First-principles data

## AlGaIn3P5 (Cm)
HSE06@PBE results
computed electronic band gap: 1.64 eV